crystal & symmetry & system & theory & remark & result \\
\hline
CrB-type TaB & - & holes & r2SCAN+SOC & The undoped crystal's own electrons and holes change the coefficient by 10 μV/K or more up to 10²¹ per cm³ at 300 K, up to 10²¹ at 600 K and up to 10²¹ at 900 K, and the second set's often at heavier doping and lower temperature too. Those values, of which some even have their sign reversed, hang on the overlap, and on giving electrons and holes the same relaxation time. r2SCAN can close a real gap. HSE06 gives these bands no gap & S (900 K, doping 1e+18 cm⁻³) -34 μV K⁻¹; S (900 K, doping 1e+19 cm⁻³) -34 μV K⁻¹; S (900 K, doping 1e+20 cm⁻³) -34 μV K⁻¹; S (900 K, doping 1e+21 cm⁻³) -34 μV K⁻¹ \\
NbSeCl3 & P2/c & negative charge carriers (e⁻) & HSE06+SOC & - & S (900 K, doping 1e+18 cm⁻³) -720 μV K⁻¹; S (900 K, doping 1e+19 cm⁻³) -522 μV K⁻¹; S (900 K, doping 1e+20 cm⁻³) -324 μV K⁻¹; S (900 K, doping 1e+21 cm⁻³) -131 μV K⁻¹ \\
KSnSb & P63mc & electrons & HSE06+SOC & - & S (900 K, doping 1e+18 cm⁻³) -316 μV K⁻¹; S (900 K, doping 1e+19 cm⁻³) -430 μV K⁻¹; S (900 K, doping 1e+20 cm⁻³) -250 μV K⁻¹; S (900 K, doping 1e+21 cm⁻³) -95 μV K⁻¹ \\
KPrTe2 & R-3m & electrons & r2SCAN+SOC & - & S (900 K, doping 1e+18 cm⁻³) -674 μV K⁻¹; S (900 K, doping 1e+19 cm⁻³) -478 μV K⁻¹; S (900 K, doping 1e+20 cm⁻³) -283 μV K⁻¹; S (900 K, doping 1e+21 cm⁻³) -116 μV K⁻¹ \\
IrYGe2 & Immm & holes & HSE06+SOC & - & S (900 K, doping 1e+18 cm⁻³) -12 μV K⁻¹; S (900 K, doping 1e+19 cm⁻³) -12 μV K⁻¹; S (900 K, doping 1e+20 cm⁻³) -12 μV K⁻¹; S (900 K, doping 1e+21 cm⁻³) -10 μV K⁻¹ \\
TiGeO4 & I-4m2 & holes & HSE06+SOC & - & S (900 K, doping 1e+18 cm⁻³) 850 μV K⁻¹; S (900 K, doping 1e+19 cm⁻³) 652 μV K⁻¹; S (900 K, doping 1e+20 cm⁻³) 455 μV K⁻¹; S (900 K, doping 1e+21 cm⁻³) 269 μV K⁻¹ \\
In3AlP4 & P-43m & holes & HSE06+SOC & - & S (900 K, doping 1e+18 cm⁻³) 713 μV K⁻¹; S (900 K, doping 1e+19 cm⁻³) 515 μV K⁻¹; S (900 K, doping 1e+20 cm⁻³) 319 μV K⁻¹; S (900 K, doping 1e+21 cm⁻³) 139 μV K⁻¹ \\
GaMg2PN4 & Pmn2_1 & negative charge carriers (e⁻) & r2SCAN+SOC & - & S (900 K, doping 1e+18 cm⁻³) -499 μV K⁻¹; S (900 K, doping 1e+19 cm⁻³) -304 μV K⁻¹; S (900 K, doping 1e+20 cm⁻³) -131 μV K⁻¹ \\
NbAs2 & C2/m & holes & r2SCAN+SOC & The undoped crystal's own electrons and holes change the coefficient by 10 μV/K or more up to 10²⁰ per cm³ at 300 K, up to 10²¹ at 600 K and up to 10²¹ at 900 K, and the second set's often at heavier doping and lower temperature too. Those values, of which some even have their sign reversed, hang on the overlap, and on giving electrons and holes the same relaxation time. r2SCAN can close a real gap. HSE06 gives these bands no gap & S (900 K, doping 1e+18 cm⁻³) -20 μV K⁻¹; S (900 K, doping 1e+19 cm⁻³) -18 μV K⁻¹; S (900 K, doping 1e+20 cm⁻³) -3 μV K⁻¹; S (900 K, doping 1e+21 cm⁻³) 71 μV K⁻¹ \\
Ga2Li2GeS6 & Fdd2 & holes & HSE06+SOC & - & S (900 K, doping 1e+18 cm⁻³) 733 μV K⁻¹; S (900 K, doping 1e+19 cm⁻³) 535 μV K⁻¹; S (900 K, doping 1e+20 cm⁻³) 340 μV K⁻¹; S (900 K, doping 1e+21 cm⁻³) 161 μV K⁻¹ \\
CaCdPb & P-62m & holes & HSE06+SOC & - & S (900 K, doping 1e+18 cm⁻³) -58 μV K⁻¹; S (900 K, doping 1e+19 cm⁻³) -58 μV K⁻¹; S (900 K, doping 1e+20 cm⁻³) -59 μV K⁻¹; S (900 K, doping 1e+21 cm⁻³) -14 μV K⁻¹ \\
ZrZnF6 & Fm-3m & holes & HSE06+SOC & - & S (900 K, doping 1e+18 cm⁻³) 848 μV K⁻¹; S (900 K, doping 1e+19 cm⁻³) 650 μV K⁻¹; S (900 K, doping 1e+20 cm⁻³) 451 μV K⁻¹; S (900 K, doping 1e+21 cm⁻³) 252 μV K⁻¹ \\